First-principles data

With PBEsol, we obtain for Ba2MnVO6 (No. 25) (ε_biax = -1.5% in the (001) plane) a density of electronic states g(E) within roughly 0.2 eV on either side of the Fermi level of 0.228 states/eV per atom, a near-E_F spin polarization of -11.19 %, a largest local magnetic moment (spin contribution) of 2.696 μB and an average in-plane normal stress (+ tensile, − compressive) of -4.374 GPa. With PBE+U, we obtain for AuBO2 (No. 166) (remark: doubtful) a density of electronic states g(E) within roughly 0.2 eV on either side of the Fermi level of 0.303 states/eV per atom. Calculations on MoVSe4 (P-6m2) with rev-vdW-DF2 yield a density of electronic states g(E) within roughly 0.2 eV on either side of the Fermi level of 0.272 states/eV per atom, a near-E_F spin polarization of -28.28 % and a largest local magnetic moment (spin contribution) of 0.836 μB. With LDA, we obtain for InBeP (No. 129) (lattice parameters set to LiBeP values) a density of electronic states g(E) within roughly 0.2 eV on either side of the Fermi level of 0.439 states/eV per atom. Calculations on GaTaCGe (R3m) (on the lattice of GaVCGe) with RPBE yield a density of electronic states g(E) within roughly 0.2 eV on either side of the Fermi level of 0.381 states/eV per atom and an average Fermi velocity of 7.089 10⁵ m/s. With rev-vdW-DF2, we obtain for ordered CdSe0.75Te0.25 (No. 123) a density of electronic states g(E) within roughly 0.2 eV on either side of the Fermi level of 0.316 states/eV per atom. Calculations on Rh6PbGe (P-6m2) with WC yield a density of electronic states g(E) within roughly 0.2 eV on either side of the Fermi level of 0.845 states/eV per atom. With PBEsol, we obtain for Fe2Ru3Ni3 (No. 47) (lattice parameters set to Fe2Co3Ni3 values) a density of electronic states g(E) within roughly 0.2 eV on either side of the Fermi level of 1.154 states/eV per atom, a near-E_F spin polarization of -2.35 % and a largest local magnetic moment (spin contribution) of 1.966 μB. With PBEsol, we obtain for ordered Sn0.5Ge0.5 (No. 160) (ε_biax = +1% in the (0001) plane) a density of electronic states g(E) within roughly 0.2 eV on either side of the Fermi level of 0.127 states/eV per atom, a ΔE vs. the undeformed cell of 1.626 meV per atom and an average in-plane normal stress (+ tensile, − compressive) of 0.952 GPa. With PBE, we obtain for AuSe (gold monoselenide) (No. 194) a density of electronic states g(E) within roughly 0.2 eV on either side of the Fermi level of 0.652 states/eV per atom. With PBE, we obtain for TaNb2C3 (No. 164) (ε_biax = -0.8% in the (0001) plane) a density of electronic states g(E) within roughly 0.2 eV on either side of the Fermi level of 0.334 states/eV per atom, a ΔE vs. the undeformed cell of 3.129 meV per atom and an average in-plane normal stress (+ tensile, − compressive) of -5.006 GPa. With r2SCAN, we obtain for Ga3AsSb2 (No. 156) (remark: doubtful) a density of electronic states g(E) within roughly 0.2 eV on either side of the Fermi level of 0.017 states/eV per atom. With PBE, we obtain for Ti3HfSi4 (Pmmm) (on the lattice of Ti3VSi4) a density of electronic states g(E) within roughly 0.2 eV on either side of the Fermi level of 0.553 states/eV per atom. Calculations on VWC2 (R-3m) with vdW-DF-C09 yield a density of electronic states g(E) within roughly 0.2 eV on either side of the Fermi level of 0.515 states/eV per atom and an average Fermi velocity of 5.738 10⁵ m/s. Calculations on BaSi2 (barium disilicide) (No. 191) (P = 1 GPa) with PBE yield a density of electronic states g(E) within roughly 0.2 eV on either side of the Fermi level of 0.601 states/eV per atom. With r2SCAN, we obtain for Nb2TaCN2 (No. 107) a density of electronic states g(E) within roughly 0.2 eV on either side of the Fermi level of 0.400 states/eV per atom. With PBE, we obtain for Mn2Fe2N (Cmmm) (remark: doubtful) a density of electronic states g(E) within roughly 0.2 eV on either side of the Fermi level of 0.991 states/eV per atom and a near-E_F spin polarization of -0.16 %. With revPBE, we obtain for ordered Ba0.5Sr0.5TiSe3 (No. 123) (P = 2 GPa) (remark: doubtful) a density of electronic states g(E) within roughly 0.2 eV on either side of the Fermi level of 0.316 states/eV per atom. With r2SCAN, we obtain for ordered Zr0.5Ti0.5N (No. 166) a density of electronic states g(E) within roughly 0.2 eV on either side of the Fermi level of 0.379 states/eV per atom. Calculations on GeBiInTe4 (No. 119) (P = 6 GPa) with PBEsol (remark: doubtful) yield a density of electronic states g(E) within roughly 0.2 eV on either side of the Fermi level of 0.274 states/eV per atom. When NiO (rock salt, Fm-3m) is measured, the ordered moment is 2 μB (for Ni). Calculations on zinc-blende NiO (F-43m) with AM05 yield a density of electronic states g(E) within roughly 0.2 eV on either side of the Fermi level of 0.899 states/eV per atom, an average Fermi velocity of 2.679 10⁵ m/s, a near-E_F spin polarization of -44.57 % and a largest local magnetic moment (spin contribution) of 1.343 μB. With LDA, we obtain for ZrSnS2Se2 (No. 8) (ε_biax = +1.2% in the (100) plane) (remark: doubtful) a density of electronic states g(E) within roughly 0.2 eV on either side of the Fermi level of 0.220 states/eV per atom. With PBE, we obtain for ordered In0.5Ga0.5As (No. 166) (lattice parameters set to InGaTe2 values) a density of electronic states g(E) within roughly 0.2 eV on either side of the Fermi level of 0.773 states/eV per atom and an average Fermi velocity of 6.113 10⁵ m/s. With PBEsol, we obtain for TaTi2Al6 (No. 21) a density of electronic states g(E) within roughly 0.2 eV on either side of the Fermi level of 1.073 states/eV per atom. With LDA, we obtain for CsCl-type IrAl (P = 8 GPa) (remark: doubtful) a density of electronic states g(E) within roughly 0.2 eV on either side of the Fermi level of 0.239 states/eV per atom and an average Fermi velocity of 4.963 10⁵ m/s. With PBE, we obtain for Re3Ir5 (Pmm2) a density of electronic states g(E) within roughly 0.2 eV on either side of the Fermi level of 0.706 states/eV per atom. Calculations on ZrW2N3 (No. 164) (lattice parameters set to ZrNb2N3 values) with WC yield a density of electronic states g(E) within roughly 0.2 eV on either side of the Fermi level of 0.465 states/eV per atom. With r2SCAN, we obtain for Co2PdSi6 (No. 164) a density of electronic states g(E) within roughly 0.2 eV on either side of the Fermi level of 0.220 states/eV per atom. Calculations on TaGaF5 (No. 71) with r2SCAN yield a density of electronic states g(E) within roughly 0.2 eV on either side of the Fermi level of 0.655 states/eV per atom. Calculations on PbTiN2 (No. 166) with PBEsol yield a density of electronic states g(E) within roughly 0.2 eV on either side of the Fermi level of 0.151 states/eV per atom and an average Fermi velocity of 3.197 10⁵ m/s. With PBEsol, we obtain for ordered Ba0.5Sr0.5PbO3 (No. 99) a density of electronic states g(E) within roughly 0.2 eV on either side of the Fermi level of 0.369 states/eV per atom. Calculations on SnP (P63/mmc) (started as wurtzite) with PBE (remark: doubtful) yield a density of electronic states g(E) within roughly 0.2 eV on either side of the Fermi level of 0.193 states/eV per atom and an energy relative to the I4mm phase of 52.57 meV per atom.